| Compound | System | Theory | Remark | Harm. freq. [1/cm] |
|---|---|---|---|---|
| α-cristobalite SiO2(101) with 4.9 single silanols per nm² | loss peak (mostly the bend of CH bonded to two C and Hf) in the infrared difference spectrum (after less before, reacting groups only, field normal to the surface, 20 cm-1 line width) of the step O-Hf(C5H5)(NMe2)(OH)* + H2O → O-Hf(C5H5)(OH)2* + HNMe2 (earlier: HfCp(NMe2)3 binds at O-H and loses NMe2 as HNMe2, then H2O replaces the grafted group's NMe2 with OH, releasing HNMe2), 1.6 nm² cell | r2SCAN+rVV10 | such values missed their lab check in r2SCAN+rVV10; the product may have lower forms | 1466 |